Calculated properties

According to r²SCAN, Y3NiSb3 (space group P4/nmm) has an energy relative to the most stable decomposition products of 49 meV atom⁻¹ and a DOS(E_F) of 0.20 per eV per atom.
At the r2SCAN+rVV10 level, the (121) surface of MgZnSn2As4 (space group I-4) shows a surface formation energy of 0.83 J m-2.
At the G₀W₀@r2SCAN, before the exciton level, tetragonal AlSbO4 (space group #109) shows a calculated QP gap E_g (G₀W₀, no e–h interaction) of 4.42 eV.
According to RPBE, tetragonal ZnBeTe2(1 0 2) (space group #122) has a DFT-RPBE adsorption energy E_ad of molecularly adsorbed H2O of -0.73 eV.